First-principles data

Cd<sub>4</sub>ZnTe<sub>5</sub> (space group I-4), (100)-oriented surface, 10.1 Å slab by r²SCAN → surface energy γ 0.5 J/m²
Sc2MnNiO6 (space group P21/c), (010) surface, 10.7 Å film by r2SCAN+rVV10 (remark: not the ground state; doubtful: it includes the strain energy of another functional's geometry) → surface energy γ 2.0 J/m²